First-principles data

1. Ho₆Ni₁₃Ga₃ (Cmcm, no. 63): r2SCAN (remark: 4f moments left out; the magnetic order is undecided) net magnetization 0.03 μ_B/atom
2. Ta₂₁Se₄S₃ (Pmm2, no. 25): r2SCAN net magnetization 0.00 μ_B/atom
3. Sc₃Hf₅N₈ (R3̄m, no. 166): r2SCAN net magnetization 0.00 μ_B/atom
4. Fe₂RhBO₆ (Pnma, no. 62): r2SCAN+U net magnetization 0.00 μ_B/atom
5. GaAlS₃ (Pnma, no. 62): r2SCAN+rVV10 net magnetization 0.00 μ_B/atom
6. TlLuZnS3 (Cmcm): r2SCAN net magnetization 0.00 μ_B/atom
7. NbSbS₄ (Cmm2, no. 35): r2SCAN+rVV10 net magnetization 0.00 μ_B/atom
8. ScTe₂ (P3̄m1, no. 164): rev-vdW-DF2 net magnetization 0.00 μ_B/atom
9. Rb₃BiO (Cm, no. 8): r2SCAN+rVV10 net magnetization 0.00 μ_B/atom
10. TbIrSe₃ (Cmcm, no. 63): r2SCAN+rVV10 (remark: 4f moments left out) net magnetization 0.00 μ_B/atom
11. KHf2S4 (Pmmn): r2SCAN net magnetization 0.00 μ_B/atom
12. BaNb₂O₆ (barium metaniobate) (C2/m, no. 12): r2SCANh net magnetization 0.00 μ_B/atom
13. Y2Pt2O7 (Fd-3m): r2SCAN net magnetization 0.00 μ_B/atom
14. ZnAl₂GeAs₄ (P222₁, no. 17): HSE06 net magnetization 0.00 μ_B/atom
15. Ho₂Ac(OH)₉ (P6₃/m, no. 176): HSE06 (remark: 4f moments left out) net magnetization 0.00 μ_B/atom
16. Ba₄HfO₆ (R3̄c, no. 167): r2SCAN net magnetization 0.00 μ_B/atom
17. Sc₄Mg₃Si₂ (P2/m, no. 10): r2SCAN (remark: the magnetic order is undecided) net magnetization 0.02 μ_B/atom
18. TaSe₅ (Cmcm, no. 63): r2SCAN+rVV10 net magnetization 0.00 μ_B/atom
19. θ-dinickel silicide (P6₃/mmc, no. 194): r2SCAN net magnetization 0.00 μ_B/atom
20. InGeO₃ (P3̄1m, no. 162): r2SCAN net magnetization 0.00 μ_B/atom
21. Al₈OsW₁₁O₄₈ (P1, no. 1): r2SCAN net magnetization 0.00 μ_B/atom
22. LiPtZn₂ (F4̄3m, no. 216): r2SCAN+rVV10 net magnetization 0.00 μ_B/atom
23. Cu₂Al₂Si₃P₄Se₄ (P4̄, no. 81): HSE06 net magnetization 0.00 μ_B/atom
24. Ti3MoGa4 (I4/mmm): PBEsol net magnetization 0.00 μ_B/atom
25. CsLi2AlAs2 (Ibam): r2SCAN+rVV10 net magnetization 0.00 μ_B/atom
26. Ag₈Al (I4/mmm, no. 139): r2SCAN net magnetization 0.00 μ_B/atom
27. Ba₃PtO₄ (C2/m, no. 12): HSEsol net magnetization 0.00 μ_B/atom
28. Ca₈Sn₂Te₉ (R3̄m, no. 166): r2SCANh net magnetization 0.00 μ_B/atom
29. RbCu2NbSe2S2 (Ama2): r2SCAN+rVV10 net magnetization 0.00 μ_B/atom
30. Cs₂Hg₃C₂₂ (P1̄, no. 2): r2SCAN net magnetization 0.00 μ_B/atom
31. Mn₃Rh₄PdAgIn₃ (P4/nmm, no. 129): r2SCAN net magnetization 1.14 μ_B/atom
32. PaMnSi (Pnma, no. 62): r2SCAN net magnetization 0.00 μ_B/atom